We ran r²SCAN on an O atom (bonded to 3 In and 1 Zn; 3.37 Å from the defect) at an O vacancy holding one H (charge -1; as H on metal; the missing O was bonded to 2 In and 1 Zn; nearest metals In at 1.6 Å, In at 1.8 Å, Zn at 2.2 Å, Zn at 2.6 Å and In at 3.4 Å) in low-density amorphous InGaZnO4 (5.24 g/cm³) (remark: not checked against measurements; a learned potential made the glass; metals trap two of the electrons, and in HSE06 such forms are almost never as stable as charge +1; without the cell's charged background, about 0.2 eV higher per unit of positive charge; with the core hole its sign may differ) and found that its initial-state ΔBE(O 1s) vs. the O mean in the defect-free film is -0.72 eV and its initial-state O 1s core-level shift (CLS) from the same atom's binding energy in the pristine structure is -0.43 eV.